Computed values

An O atom (bonded to 1 In, 1 Ga and 2 Zn at 1.89 to 2.19 Å) in a-InGaZnO4 obtained at a quenching rate of 3 K ps⁻¹ (quenched structure 7, no defects) was studied in DFT-r2SCAN (remark: such values missed their lab check; a learned potential made the glass), where its ¹⁷O C_Q equals 2.89 MHz and its asymmetry parameter η of the electric field gradient tensor equals 0.75.